First-principles data

With transition-state theory on HSE06-D3(BJ)//r²SCAN+rVV10 (no better than guessing on published processes), we obtain for the initial uptake of bis(tert-butylimido)bis(dimethylamido)molybdenum with no inhibitor on wurtzite CoO(0001) with 5.7 bridging OH per nm² (a model of cobalt's native oxide) versus amorphous SiO2 with 4.1 OH per nm² (precursor at 10 Pa) (remark: r2SCAN+rVV10 missed its lab check on sticking probabilities; first steps on ideal surfaces, not a film's selectivity; one patch of a glass that a learned potential made; the slab has a lower form; this approach missed its lab check on selectivity; uptake on SiO2 may be too high) a base-10 logarithm of the oxidized-Co-to-SiO2 uptake rate ratio at 150 °C of 0.0, a base-10 logarithm of the oxidized-Co-to-SiO2 uptake rate ratio at 250 °C of 0.0 and a base-10 logarithm of the oxidized-Co-to-SiO2 uptake rate ratio at 350 °C of 0.0.